At the r2SCAN-D4//ωB97X-D3(BJ) level, H⁻ production by DEA to gas-phase C2H5 with CH3CH as the neutral fragment (parent molecule: ethyl radical) (remark: not checked against measurements; a ground state's spin is unsure) shows a thermochemical threshold at 0 K of 3.77 eV.
At the r2SCAN meta-GGA level, an O atom (bonded to 3 In and 1 Zn; 2.88 Å from the defect) at an O vacancy holding one H (charge +1; as H on metal; the missing O was bonded to 1 In, 1 Ga and 2 Zn; nearest metals Zn at 1.8 Å, Zn at 2.1 Å, In at 2.5 Å, Ga at 2.9 Å and Zn at 3.4 Å) in amorphous oxide with a metal composition of In:Ga:Zn = 4:2:3 (remark: not checked against measurements; a learned potential made the glass; without the cell's charged background, about 0.2 eV higher per unit of positive charge; with the core hole its sign may differ) shows an initial-state ΔBE(O 1s) vs. the O mean in the defect-free film of -0.07 eV and an O 1s BE shift (initial state only, same atom, defective minus pristine) of -0.08 eV.